Simulation summary

- a-InZnO (In:Zn = 1:5), Zn atom (bonded to 4 O; 3.50 Å from the defect) at an O vacancy holding two H (charge +2; as one H on metal and a hydroxyl; the missing O was bonded to 2 In and 2 Zn; nearest metals Zn at 1.8 Å, In at 2.4 Å, In at 2.4 Å, Zn at 2.8 Å and Zn at 3.6 Å): LAK on r²SCAN geometries (remark: such values missed their lab check; a learned potential made the glass) ⁶⁷Zn quadrupole coupling constant (C_Q) 14.5 MHz